First-principles data

According to r2SCAN molecular dynamics, the recoil ejection of NH2 from the surface of β-Si3N4(10-10) with 4.5 NH2 and 4.5 NH per nm² (kick along the outward normal to the group NH2 as a whole, which has 1 N-Si bond to the surface and whose N lies 0.52 Å below the highest atom, 1.32 nm² cell at 0 K, one trajectory after a recoil of 5.418 eV) has an attractive force drawing NH$_{2}$ back to the surface after 7.01 fs of 3.86 eV/Å, an attractive force drawing NH$_{2}$ back to the surface after 15.56 fs of 2.84 eV/Å, an attractive force drawing NH$_{2}$ back to the surface after 27.56 fs of 1.19 eV/Å, an attractive force drawing NH$_{2}$ back to the surface after 42.56 fs of 0.47 eV/Å and an attractive force drawing NH$_{2}$ back to the surface after 60.56 fs of 0.33 eV/Å.